| Crystal | Symmetry | Method | Result |
|---|---|---|---|
| orthorhombic Mo₂RuAl | Immm, no. 71 | r²SCAN | Mo 4d projected DOS at the Fermi level (states/eV per Mo atom) 0.58; Ru 4d projected DOS at the Fermi level (states/eV per Ru atom) 0.40; Al 3p projected DOS at the Fermi level (states/eV per Al atom) 0.075 |
| orthorhombic La₆BiS₄ | Cmcm, no. 63 | r2SCAN+rVV10 | La 5d projected DOS at the Fermi level (states/eV per La atom) 0.93; La 4f projected DOS at the Fermi level (states/eV per La atom) 0.16; Bi 6s projected DOS at the Fermi level (states/eV per Bi atom) 0.006; Bi 6p projected DOS at the Fermi level (states/eV per Bi atom) 0.075; S 3p projected DOS at the Fermi level (states/eV per S atom) 0.069 |
| tetragonal SmTiGe | P4/nmm, no. 129 | r²SCAN | Sm 5d projected DOS at the Fermi level (states/eV per Sm atom) 0.70; Ti 3d projected DOS at the Fermi level (states/eV per Ti atom) 0.88; Ge 4s projected DOS at the Fermi level (states/eV per Ge atom) 0.008; Ge 4p projected DOS at the Fermi level (states/eV per Ge atom) 0.10 |
| La4Cu2In5 | P2/m | r²SCAN | La 5d projected DOS at the Fermi level (states/eV per La atom) 1.16; La 4f projected DOS at the Fermi level (states/eV per La atom) 0.12; Cu 3d projected DOS at the Fermi level (states/eV per Cu atom) 0.081; In 5s projected DOS at the Fermi level (states/eV per In atom) 0.040; In 5p projected DOS at the Fermi level (states/eV per In atom) 0.53 |